First-principles data

optB88-vdW//rev-vdW-DF2 run on layer of adsorbed CO on aluminum-terminated NiAl (100), periodic surface cell of 1.0 square nanometres (remark: not checked against measurements) finished: average adsorption energy per adsorbate at a coverage of 1.0 nm⁻² (negative if bound) = -1.85 eV, average adsorption energy per adsorbate at a coverage of 3.0 nm⁻² (negative if bound) = -1.74 eV, average adsorption energy per adsorbate at a coverage of 4.0 nm⁻² (negative if bound) = -1.71 eV, average adsorption energy per adsorbate at a coverage of 5.0 nm⁻² (negative if bound) = -1.55 eV, average adsorption energy per adsorbate at a coverage of 10.0 nm⁻² (negative if bound) = -1.04 eV, average adsorption energy per adsorbate at a coverage of 12.1 nm⁻² (negative if bound) = -0.97 eV